A Sc atom occupying a Si lattice site in β-Si3N4 (P63/m, hexagonal) (total spin moment of 1 μB in the 0 charge state and 0 μB in the -1 charge state) was studied in r²SCAN + one-dimensional multiphonon theory with HSE06 coupling (remark: from an extrapolated curve; near or past the s-wave limit, so it only shows fast capture; such values missed their lab check badly, and real capture can be far faster), where its direct MPE hole capture cross section at 300 K (initial charge -1) equals 3.6e-14 cm².
Within RPBE//r²SCAN+rVV10, the etch step *TiCl3 + HCl(g) → *TiCl3-Cl + H (on 1 O) (HCl splitting its H-Cl bond; once the site has reacted with 3 HCl) on bare anatase TiO2 (101) slab (1.16 nm² slab cell) (remark: not checked against measurements; a higher saddle may lie on the way; a lower path may exist; the saddle covers only a later part of the step; the saddle may be that of another motion) is found to have an activation barrier relative to the adsorbed state of 0.41 eV and a TS energy relative to separated reactants of 0.36 eV.
Within r²SCAN + T-matrix, a substitutional Ir dopant in Si (uncharged, spin magnetic moment 1 μB) (remark: not checked against measurements; leaves out scattering by the defect's spin or reorientation; rough, as its electronic state depends on the k-points) is found to have a phonon-scattering resonance frequency f_res of 1.9 THz.
Within r²SCAN, an O atom (bonded to 1 In and 2 Ga; to 1 In, 2 Ga and 1 Zn without the defect; 3.44 Å from the defect) at interstitial H (charge -1; as H on metal; nearest metals Ga at 1.7 Å, Zn at 1.8 Å, Ga at 2.5 Å, In at 2.9 Å and In at 3.2 Å) in a-InGaZnO4 model prepared by cooling at 3 K/ps (remark: not checked against measurements; a learned potential made the glass; usually not the lowest form at this charge; without the cell's charged background, about 0.2 eV higher per unit of positive charge; with the core hole its sign may differ) is found to have an O 1s BE shift (initial state only) vs. mean O BE of the defect-free film of 0.12 eV and an O 1s BE shift (initial state only, same atom, defective minus pristine) of -0.07 eV.
near-interface oxygen vacancy in a-HfO2/a-In3GaZn2O8 (0.0 Å into the amorphous HfO2 from interface 2, total charge +1, reaction: H in the O vacancy → the vacancy + H on a nearby anion) was studied in r²SCAN (remark: one path at one site in one model; the reactants have a lower arrangement; the products have a lower arrangement; only H's modes are counted; not checked against measurements), where its vibrational zero-point term in the forward activation barrier for ¹H equals -0.056 eV, its ZPE correction to the forward barrier (D) equals -0.039 eV, its ΔZPE of the reverse barrier with hydrogen equals -0.147 eV, its zero-point energy correction to the reverse barrier for deuterium equals -0.104 eV, its ΔZPE of reaction for H equals 0.092 eV and its ΔZPE of reaction for D equals 0.065 eV.
Within r²SCAN+rVV10, cation-codoped polar orthorhombic HfO2 containing La (12.5% of cation sites) and Ta (12.5% of cation sites) (relaxed lattice parameters and positions (zero stress), one Hf24La4Ta4O64 SQS, no configurational averaging) (remark: the polar phase is strongly distorted) is found to have a density ρ of 9.775 g/cm3 and an effective phonon frequency of the polar modes of 241 1/cm.
an isolated pair of neutral Ca and Ga atoms (lowest electronic state found, relative to the separate atoms) was studied in scalar-relativistic r²SCAN (remark: not checked against measurements), where its interatomic potential at 0.5 Å equals 1147.2 eV, its interatomic potential at 0.6 Å equals 612.5 eV, its interatomic potential at 0.7 Å equals 356.7 eV, its interatomic potential at 0.8 Å equals 223.5 eV, its interatomic potential at 0.9 Å equals 146.2 eV and its interatomic potential at 1 Å equals 97.31 eV.
Ir(111) with adsorbed CH2CHOH was studied in rev-vdW-DF2 (remark: this method missed its lab check), where its adsorption energy ΔE_ads (exothermic negative) equals -1.53 eV and its ΔE_form with CH4, H2O and H2 gases as the energy reference equals 1.43 eV.